Computed values

Nb5Ga2Sb (I4/mcm) by RPBE -> adsorption energy of O by RPBE -2.597 eV
CoB (Pnma), (210) surface by RPBE -> adsorption energy of O by RPBE -0.32 eV, adsorption energy of C by RPBE 2.76 eV, adsorption energy of C less that of O by RPBE 3.074 eV
Mn5Co3(001) (P4/mmm), slab: large by RPBE -> adsorption energy of O by RPBE -0.781 eV
CaDy3Mn4Si4 (P4mm), (001) surface by RPBE -> adsorption energy of O by RPBE -1.56 eV, adsorption energy of N by RPBE -1.21 eV, adsorption energy of N less that of O by RPBE 0.351 eV
alpha-MnAs (P63/mmc), (10-10) surface by RPBE -> adsorption energy of O by RPBE 0.259 eV
2H Cu3Al martensite by RPBE (remark: +0.07 eV on another face) -> adsorption energy of O by RPBE 0.29 eV
VAlB(010) (Cmcm) by RPBE -> adsorption energy of O by RPBE -1.166 eV
Ni8Si(301) (I4/mmm) by RPBE -> adsorption energy of O by RPBE 0.203 eV
chalcopyrite CuGaTe2(110) by RPBE (remark: relaxed again to a volume 12% larger than its try's) -> adsorption energy of O by RPBE 1.45 eV, adsorption energy of CO by RPBE -0.44 eV, adsorption energy of O less that of CO by RPBE 1.89 eV
WIrB4(0001) (P-6m2), slab: large by RPBE -> adsorption energy of O by RPBE -2.15 eV
Ir3S8(10-11) (R-3), slab: large by RPBE -> adsorption energy of O by RPBE 1.28 eV
Zr4CN3 (R-3m), (01-18) surface, slab: large by RPBE -> adsorption energy of O by RPBE -0.86 eV
Y2PdAl(102) (P4/mmm) by RPBE -> adsorption energy of O by RPBE -2.65 eV
kappa-phase Hf9Mo4B(10-10) by RPBE -> adsorption energy of O by RPBE -3.18 eV, adsorption energy of C by RPBE 0.23 eV, adsorption energy of C less that of O by RPBE 3.41 eV
Hf2Al (I4/mcm) by RPBE -> adsorption energy of O by RPBE -2.956 eV
CeZn2Al2(112) (I4/mmm) by RPBE -> adsorption energy of O by RPBE -1.62 eV, adsorption energy of CO by RPBE -0.67 eV, adsorption energy of O less that of CO by RPBE -0.95 eV
LaNiSn2(131) (Cmcm) by RPBE -> adsorption energy of O by RPBE -0.84 eV, adsorption energy of CO by RPBE -1.29 eV, adsorption energy of O less that of CO by RPBE 0.45 eV
Nb4GaC2(130) (Cmcm) by RPBE -> adsorption energy of O by RPBE -2.066 eV
Mn2Co5SiB2(110) (P4/mbm) by RPBE -> adsorption energy of O by RPBE -0.052 eV
MgPd5Se(001) (P4/mmm) by RPBE -> adsorption energy of O by RPBE 1.696 eV, adsorption energy of OOH by RPBE 4.24 eV, adsorption energy of O less that of OOH by RPBE -2.54 eV
Fe4Zn(001) (Fmmm) by RPBE -> adsorption energy of O by RPBE -0.69 eV, adsorption energy of C by RPBE 1.05 eV, adsorption energy of C less that of O by RPBE 1.741 eV
Hf2Ta2Rh(001) (I4/mmm) by RPBE -> adsorption energy of O by RPBE -2.398 eV
YNiGe (Pnma), (101) surface by RPBE -> adsorption energy of O by RPBE -1.674 eV
Co5Ni4(301) (I4/mmm) by RPBE -> adsorption energy of O by RPBE 0.08 eV, adsorption energy of CO by RPBE -1.42 eV, adsorption energy of O less that of CO by RPBE 1.49 eV